First-principles data

| Formula | Symmetry | System | Functional | Remark | Result |
|---|---|---|---|---|---|
| CaZn2Sb2(010) surface | Amm2, No. 38 | film 12.9 angstroms in thickness | LDA | - | work function 4.35 eV |
| VPt3Zn2 | P4/mmm | (110) surface, 7.8 Å film | r2SCAN | - | mean distance to the nearest neighbour 2.605 Å; distance between the film's outermost nuclei 6.297 Å; shortest distance between two atoms 2.533 Å |
| KCNSe(010) surface | Pbcm, No. 57 | film 16.7 angstroms in thickness | r2SCAN | - | electron affinity 1.65 eV |
| In5AlAs3Sb3 | P3m1 | neutral Sb-on-As antisite (site 2 of 3), 36-atom cell | HSEsol | - | calculated gap between filled and empty levels 0.000 eV |
| CaCuSb | P6_3/mmc, No. 194 | H_i^×, cell size N_atoms = 24 | optB88-vdW | doubtful: the average over energy may be far from the value at the Fermi level itself, and can even change the other way | density of states within about 0.4 eV of the Fermi level 0.177 states/eV per atom |
| In2Al3P4As | Imm2 | - | PET-OMAD-S (machine-learned potential) | - | shear modulus (Hill average) 34.70 GPa; Young's modulus (Hill average) 89.66 GPa; Poisson's ratio (Hill average) 0.292; Vickers hardness (empirical estimate) 5.240 GPa; longitudinal speed of sound in a polycrystal 5.633 km/s; transverse speed of sound in a polycrystal 3.053 km/s |
| RhAg7 | Fm-3m | - | r2SCAN | - | density of states within about 0.4 eV of the Fermi level 0.400 states/eV per atom |
| SrPd6Si4 | P-6m2, No. 187 | Ag_Pd (12-fold site), 1 out of 18 | PBEsol | - | density of states within about 0.4 eV of the Fermi level 0.395 states/eV per atom |
| CaAlGaB2O7 | R3c | - | PBEsol | - | formation energy -2.67 eV per atom |
| BaIr2In5 | Immm, No. 71 | - | LDA | - | calculated band gap 0.00 eV |
| TiNiSi2 | P4/nmm | (100) surface, 10.7 Å film | r2SCAN | - | surface energy 2.16 J/m² |
| Ti4Zn2Al3Ga3 | Cm, No. 8 | - | PET-OMAD-S (machine-learned potential) | - | volume 15.1 Å³ per atom |